Calculated properties

MgSi2O5 (Cmcm), (001) surface, 4.8 Å film | HSE12s (remark: doubtful: it includes the strain energy of another functional's geometry) | E_surf 1.01 J/m²